DFT results

Crystal; Case; Theory; ε∞ used in AMSET
rhombohedral ScCuO2; temperature: 300, bands: hse06, carriers: holes, doping: 19; perturbation theory (r2SCAN); 5.5